Simulation summary

Compound  Space group  System  Functional  Remark  Result
rhombohedral RbScC2O6  R-3  -  PBEsol  -  volume 13.5 A^3/atom
W2NiSi  P4/mmm  -  PBEsol  -  volume 13.6 A^3/atom
orthorhombic CsRb4I4Cl  Immm  -  optB88-vdW  doubtful: it includes the strain energy of another functional's geometry  mixing energy relative to CsRb4I5 and CsRb4Cl5 in the Immm structure 12.23 meV/atom
TaMo2WN4  Amm2  -  PBEsol  -  longitudinal wave velocity of the polycrystalline aggregate 7.090 km s⁻¹; aggregate shear-wave velocity VS 3.901 km s⁻¹; θD from the mean sound velocity 598.4 K
orthorhombic Ag3AsS4  Pmn2_1  -  PBEsol  -  heat of formation -0.09 eV atom⁻¹
rhombohedral Sr3SeO6  R-3  -  r2SCAN  doubtful  harmonic average of the effective mass of holes over crystal directions 2.362 m_e
BiSbTe2S  P2/m  -  MACE-MPA-0+D3(BJ) (machine-learned potential)  -  volume 30.1 A^3/atom
CsCuCdSe2  Cmme  -  LDA  -  calculated band-gap energy 1.51 eV
tetragonal YScPt  P4/nmm  -  r2SCAN  -  a-axis length 4.466 angstrom; c-axis length 6.980 angstrom; theoretical density 7.848 g/cm^3; mean nearest-neighbour (NN) spacing 2.766 angstrom
cubic ZrGa7  Fm-3m  -  HSE06  without LO-TO splitting  highest Γ-point phonon frequency 212 1/cm
rhombohedral BeHgZn2S4  R3m  under uniaxial strain of +1.5% in the [1-100] direction  r2SCAN  without LO-TO splitting  highest Γ-point phonon frequency 597 1/cm
C38-type MnAlGe  -  at 20 gigapascals  HSE06  -  lowest ω_opt(Γ) (< 0 if imaginary) 130.8 1/cm